* F on O's site in amorphous In-Ga oxide (In:Ga = 1:5), mean over sites: HISS (remark: a learned potential made the glass; not checked against measurements) V_O filling energy per ½F2 (charge 0 vacant, +1 occupied, εF at the CBM, negative if energy is released) -4.10 eV, V_O filling energy per ½F2 (charge +2 vacant, +1 occupied, εF at the CBM, negative if energy is released) -5.75 eV
* As dangling bond (back-bonded to two Ga and one Al) near the Al2O3/As-terminated GaAs(001) interface, 1.0 Å into the GaAs from interface 2, the lower As-terminated (001) face of GaAs against Al2O3, total charge 0, reaction: among the atoms of As• + HF, a step that breaks As-H and Al-F and forms As-H and Al-F: LC-ωPBE (remark: one path at one site in one model; a more direct path may be much lower; the dangling bond's spin starts on another atom; an end point may not be fully relaxed; more than one step, with one saddle converged; not checked against measurements) Ea,fwd 1.83 eV, activation energy for the reverse reaction, Ea,r 0.53 eV
* the gas-phase ion-pair formation e⁻ + ReH3 → ReH2⁺ + H⁻ + e⁻: PBE0-D3(BJ)//ωB97X-D3(BJ) (remark: not checked against measurements; a ground state's spin is unsure) thermochemical threshold at 0 K 9.56 eV
* polar orthorhombic Hf0.5Zr0.5O2 (space group 29) with cation-site Ba at 3.12% and compensating O vacancies on 1.56% of the O sublattice, zero stress, one Zr16Hf15BaO63 special quasirandom structure (SQS): r2SCAN+rVV10 Z*(Ba), mean 2.86 e, Z*(Hf), mean 5.24 e, Z*(Zr), mean 5.30 e, Z*(O), mean -2.64 e
* H atom in an interstitial position near the boundary between monoclinic ZrO2(001) and amorphous SiO2, at a depth of 4.7 Å from interface 1 in m-ZrO2, coordination 1 O at q = +1, 3 Zr at q = -1: HISS (remark: one site in one model; the H stays a proton, with its electrons on the stack's own atoms; the same calculation in HSE06 missed its lab check) U_eff (q = 0) -2.05 eV
* B at the Σ3 (112)[1-10] symmetric tilt grain boundary in fcc Ir, one solute atom per 0.72 nm²: DFT (r2SCAN) (remark: only its sign was checked against measurements) change in ideal work of separation per segregant atom, Rice-Wang thermodynamic model, segregant at its most favourable site on either fracture surface (negative if embrittling) -0.49 eV, work of separation with solute minus that without, per area (solute at the most stable site of either fracture surface) -0.11 J m⁻²
* EtCp adsorbed on Ru(10-11): r2SCAN+rVV10//rev-vdW-DF2 (remark: the same calculation in rev-vdW-DF2 missed its lab check) formation energy (reference species: CH4(g), H2(g)) 4.79 eV
* aqueous conversion of [Au(C3H3O4)(OH)(H2O)2]⁺ (square planar, singlet, ligand bound by 1 carboxyl O, protonated at carboxyl O) to [Au(C3H3O4)(OH)(H2O)]⁺ (square planar, singlet, ligand bound by 2 carboxyl O, protonated at carboxyl O), balanced by liquid water; ligand, in any protonation state: malonate: ωB97M-V/SMD//B3LYP-D4 with no outer waters (remark: not checked against measurements) ΔG°(25 °C) 7.6 kJ/mol
* substrate-free ZrO2 film with a thickness of 8 cation layers, cut parallel to the (011) plane of the polar Pca21 crystal, polar axis: c, adsorbed NH3: 1 per face, cell area: 38 Å²: r2SCAN+rVV10 (remark: not checked against measurements; includes the effect of the field from its faces' net charge; it may have no barrier to the lower form; rough, as the bare film leaves this phase; only metastable) total-energy change on adsorption per NH3 added to the pristine slab (negative if stabilizing) -0.431 eV
* oxygen vacancy in amorphous indium–zinc oxide (In:Zn atomic ratio 5:1), sample mean, EF at the conduction-band edge, referenced to ½O2: DFT (r2SCAN) (remark: a learned potential made the glass; not checked against measurements) formation energy at the most stable site in charge state +2 1.00 eV, formation energy at the most stable site in charge state 0 2.54 eV
* a-InGaZnO4, O atom (bonded to 1 In, 1 Ga and 2 Zn; 3.12 Å from the defect) at interstitial H (charge -1; as a hydroxyl; nearest metals Zn at 2.4 Å, Zn at 2.4 Å, Zn at 2.4 Å, Zn at 2.9 Å and Zn at 3.0 Å): DFT (r2SCAN) (remark: such values missed their lab check; a learned potential made the glass; metals trap two of the electrons, and in HSE06 such forms are almost never as stable as charge +1; includes a lasting rearrangement of the glass) nuclear quadrupole coupling constant C_Q of ¹⁷O -3.72 MHz, electric field gradient asymmetry parameter 0.78
* gas-phase reaction AsMe2(iPr) → AsMe2 + iPr: PBE0-D3(BJ) enthalpy of bond dissociation at 298 K 239.9 kJ/mol, reaction entropy at 298 K and 1 bar 197 J/(mol K)
* amorphous Si3N4 surface with 4.3 NH2 nm⁻² and 4.3 NH nm⁻², H2O adsorbed on a full inhibitor layer of CF3COOH (bound by CF3COOH + NH2* → C2O2F3* + NH3; 3.4 per nm²), 10 Pa gas pressure, 1.16 nm² cell: transition-state theory on ωB97M-V//r2SCAN+rVV10 (remark: r2SCAN+rVV10 missed its lab check on layers' densities and losses; one patch of a glass that a learned potential made; the slab has a lower form) log10 of the equilibrium site occupancy (fraction of sites) by the intact molecule at 250 °C, neglecting reactions -5.9
* Al_4 cluster on monolayer WS2, lowest-energy geometry found, no chemical reaction with the support: r2SCAN+rVV10 (remark: this method missed its lab check) binding energy per atom relative to isolated adatoms (positive = bound) 0.96 eV, adatom detachment energy (one atom, final state an isolated adatom) 1.79 eV, excess energy per atom relative to the bulk metal 1.68 eV, E_bind per atom, free-atom reference (positive = stable) 2.05 eV, fragmentation energy into adsorbed clusters of 2 and 2 atoms 2.36 eV
* adsorbed SiHCl2 on the Si-terminated (111) surface of C54-phase TiSi2 at a N(CH3)2 precoverage of 3.7 nm⁻², slab area 1.36 × 10⁻¹⁴ cm² per cell: optB88-vdW//rev-vdW-DF2 (remark: the same calculation in rev-vdW-DF2 missed its lab check on clean surfaces; the layer rearranges into a higher form than its reference, and a lower one may exist) formation energy referenced to gas-phase HCl, SiH4 and H2 -2.15 eV, adsorption energy penalty vs. the clean surface (positive = weaker binding) 0.20 eV
* an O vacancy with added N near the interface of amorphous SiO2 on amorphous InGaZnO4, 1.6 Å into the amorphous SiO2 from interface 1: TASK (remark: one site in one model; shallow levels aren't counted) stable charge state at the VBM of amorphous InGaZnO4 0.00 e, stable defect charge for the Fermi level at the bottom of the conduction band of amorphous InGaZnO4 -1 e